Simulation summary

We ran r²SCAN on a Si3≡Si• dangling bond near the HfO2/Si(001) interface (0.7 Å into the Si from interface 2, the lower (001) face of Si against HfO2, total charge 0, reaction: Si• + H2S → Si-SH + H) (remark: one path at one site in one model; a route with other bond changes is lower; the released atom ends up bonded, not free; not checked against measurements) and found that its TS energy referenced to the separated reactants, neutral dangling bond and gas-phase H2S is 0.40 eV.

We ran RPBE//rev-vdW-DF2 on the elementary step CH3(ads) → CH2(ads) + H(ads) on IrAl(110) terminated by both Al and Ir, at CH3 precoverage of 7.8 nm⁻² (1.02 nm² surface supercell) and found that its activation energy (E_a) relative to the adsorbed reactant state is 0.72 eV, its reverse activation barrier from the separately adsorbed products is 0.93 eV and its ΔΔE_TS (covered − clean, each vs. gas phase) is 1.68 eV.

We ran r²SCAN on a Ga atom (neighbours O at 1.80, 1.80, 1.81 and 1.97 Å; nearest metal In at 3.00 Å; 2.84 Å from the defect) at an O vacancy (charge +2; the missing O was bonded to 1 In and 2 Ga; nearest metals Ga at 2.0 Å, In at 2.6 Å, Zn at 2.8 Å, Ga at 2.8 Å and Ga at 3.2 Å) in low-density amorphous structure of InGaZnO4 at 5.24 grams per cubic centimetre (remark: such values missed their lab check; a learned potential made the glass; includes a lasting rearrangement of the glass) and found that its ⁷¹Ga quadrupolar coupling constant C_Q is 31.0 MHz and its electric-field-gradient (EFG) asymmetry η is 0.18.

We ran r2SCAN+rVV10 on a C atom (in C2H6Al; bonded to 3 H and C) of the adsorbed product of the step O-AlEt2* → O-AlHEt* + CH2=CH2 (earlier: AlEt3 monomer binds at O-H and loses Et as C2H6) on hydroxylated α-cristobalite SiO2(101) (single silanols, 4.9 OH/nm²) (surface coverage 0.61 nm⁻²) (remark: the product may have lower forms) and found that its interatomic distance between bonded C and H atoms is 1.09 Å, its internuclear distance of the carbon-carbon bond is 1.54 Å and its z coordinate relative to the highest non-hydrogen atom of the slab without adsorbate is 1.8 Å.